First-principles data

compound & case & functional & remark & result \\
\hline
thermal ALD of iridium from (ethylcyclopentadienyl)(1,5-cyclooctadiene)iridium and H$_2$O$_2$ on Ir(111) & doses: 10 Pa for 2 s then 100 Pa for 10 s, with 5 s purges, cod: 1,5-cyclooctadiene & a mean-field microkinetic model on optB88-vdW//rev-vdW-DF2 (worse than guessing on published processes) & this model missed its lab check; the model has no sink for the precursor's carbon, so any that stays limits growth; etching; that may be false, as this functional puts deposition too far uphill; the outcome rests on a by-product's vapour pressure, which is very unsure; etching may be this functional's error & net Ir growth per cycle (400 °C) -0.68 atoms/nm² \\
thermal atomic layer deposition of IrSi from sequential IrCl3 and SiH3N(CH3)2 pulses on the silicon-terminated IrSi(011) surface (lattice parameters b < a < c) & doses: 10 Pa for 2 s then 100 Pa for 10 s, with 5 s purges & a mean-field microkinetic model on RPBE//rev-vdW-DF2 (worse than guessing on published processes) & this model missed its lab check; growth from the precursor alone may be false; some by-products' volatility is assumed; saturation is unsure, as dense layers rebuild the surface; unlimited, CVD-like growth from an endless supply of gas, off the film's composition; not yet steady & net Ir growth per cycle (100 °C) 0.39 atoms/nm²; net Si growth per cycle (100 °C) 0.00 atoms/nm² \\